Simulation summary

SrBiFeTiO6 (Pc) by r2SCAN => shear elastic modulus 50 GPa, Young's modulus 130 GPa
La2IrO6 (P21/c) by r2SCAN => shear elastic modulus 38 GPa, Young's modulus 99 GPa
BaAg8 (Cmcm) by PBEsol => shear elastic modulus 22 GPa, Young's modulus 61 GPa
Y3Ge7 (Cmmm) by r2SCAN => shear elastic modulus 44 GPa, Young's modulus 110 GPa
palladium(IV) oxide (PdO2) (Pbcn) by r²SCAN+rVV10 => shear elastic modulus 95 GPa, Young's modulus 250 GPa
Nd3Sc2Ge3 (P63/mcm) by PBEsol => shear elastic modulus 39 GPa, Young's modulus 98 GPa
Co2AlSi2 (P3m1) by r2SCAN => shear elastic modulus 120 GPa, Young's modulus 299 GPa
Cu3Ga (I4/mmm) by PBEsol => shear elastic modulus 43 GPa, Young's modulus 119 GPa
Be2GeTe3 (R3m) by r²SCAN+rVV10 => shear elastic modulus 36 GPa, Young's modulus 89 GPa
LiAg3Sc4S8 (R-3m) by r²SCAN+rVV10 => shear elastic modulus 31 GPa, Young's modulus 83 GPa
Cs2Sb3 (Fmmm) by r²SCAN+rVV10 => shear elastic modulus 4 GPa, Young's modulus 12 GPa
Li2Ti2NiPdIn2 (P-4m2) by r2SCAN => shear elastic modulus 63 GPa, Young's modulus 159 GPa
MgGeTeO6 (P312) by r2SCAN => shear elastic modulus 127 GPa, Young's modulus 316 GPa
MgNbO3 (R-3) by r2SCAN => shear elastic modulus 82 GPa, Young's modulus 213 GPa
1T-titanium(IV) telluride by r²SCAN+rVV10 => shear elastic modulus 20 GPa, Young's modulus 50 GPa
Re3C (R-3c) by r2SCAN => shear elastic modulus 176 GPa, Young's modulus 458 GPa
magnesium germanium nitride (MgGeN2) (I-42d) by r2SCAN => shear elastic modulus 87 GPa, Young's modulus 222 GPa
Mg2Ti6Zn (I4/mmm) by LDA => shear elastic modulus 37 GPa, Young's modulus 98 GPa
CuSi2BS6 (I-42d) by r²SCAN+rVV10 => shear elastic modulus 43 GPa, Young's modulus 105 GPa
BiSiSe3 (R-3) by r²SCAN+rVV10 => shear elastic modulus 15 GPa, Young's modulus 37 GPa
Li3MoO4 (Pc) by r²SCAN+U => shear elastic modulus 53 GPa, Young's modulus 131 GPa
Cr3BeSiB4 (Imm2) by PBEsol => shear elastic modulus 198 GPa, Young's modulus 477 GPa
TbPdSn (Pnma) by r2SCAN => shear elastic modulus 41 GPa, Young's modulus 108 GPa
Nb2V2C3 (C2/m) by r2SCAN => shear elastic modulus 145 GPa, Young's modulus 362 GPa
LaZn2NbN4 (I-42m) by r2SCAN => shear elastic modulus 47 GPa, Young's modulus 125 GPa
Sr2Al2TiGeO6(BO3)2 (P-3) by r2SCAN => shear elastic modulus 55 GPa, Young's modulus 142 GPa
MgMo2O4 (Fd-3m) by r²SCAN+U => shear elastic modulus 43 GPa, Young's modulus 118 GPa
germanium(II) selenide (GeSe) (R-3m) by r²SCAN+D4 => shear elastic modulus 21 GPa, Young's modulus 51 GPa
SnGeS2 (Cmcm) by r²SCAN+rVV10 => shear elastic modulus 13 GPa, Young's modulus 34 GPa
Li2MgNb4O8 (P2/m) by r2SCAN => shear elastic modulus 110 GPa, Young's modulus 272 GPa
Sr6La3Ga2GeV6O27 (P-31m) by r2SCAN => shear elastic modulus 98 GPa, Young's modulus 252 GPa
ordered Ga0.5Al1.5Te3 (P1) by r²SCAN+rVV10 => shear elastic modulus 18 GPa, Young's modulus 46 GPa